Compound	Symmetry	System	Method	Result
open-framework Si (Si24)	Cmcm	+1.6% [010] uniaxial strain	r²SCAN	strain energy 3.246 meV atom⁻¹; stress along the uniaxial loading direction (positive for tension) 2.990 GPa
rhombohedral SiGe3	R3m	+3% (0001) biaxial strain, out-of-plane dimension fixed	MACE-MPA-0 (machine-learned potential)	strain energy 21.41 meV atom⁻¹; average in-plane normal stress (+ tensile, − compressive) 4.662 GPa